Simulation summary

CaZnPH (R-3m), (11-20) surface, 6.0 Å film / DFT (r2SCAN) / slab thickness between the outermost nuclei: 4.211 Å / closest atom–atom distance: 1.648 Å
monoclinic SrAsH(110) (No. 11), 6.3 Å thin film / hybrid DFT (HSE06) / slab thickness between the outermost nuclei: 5.571 Å / closest atom–atom distance: 1.536 Å
orthorhombic Sr3GeO(001) (No. 62), 7.1 Å thin film / DFT-PBEsol / slab thickness between the outermost nuclei: 6.053 Å / closest atom–atom distance: 2.374 Å
CsKSiH6 (F-43m), (110) surface, 8.6 Å film / hybrid DFT (HSE06) / slab thickness between the outermost nuclei: 7.907 Å / closest atom–atom distance: 1.583 Å
rhombohedral ordered Mg0.2Hg0.8Te(010) (No. 160), 6.9 Å thin film / DFT (r2SCAN) (remark: doubtful: the cell's symmetry or starting geometry may have kept it from a lower structure) / slab thickness between the outermost nuclei: 5.082 Å
Ba2PdPH (P21/m), (010) surface, 8.8 Å film / hybrid DFT (HSE06) / slab thickness between the outermost nuclei: 7.624 Å / closest atom–atom distance: 1.666 Å
orthorhombic BaHOBr(010) (No. 62), 6.5 Å thin film / DFT (r2SCAN) / slab thickness between the outermost nuclei: 7.388 Å / closest atom–atom distance: 0.962 Å
trigonal K2CuCoH6(11-20) (No. 164), 11.1 Å thin film / hybrid DFT (HSE06) / slab thickness between the outermost nuclei: 10.24 Å / closest atom–atom distance: 1.555 Å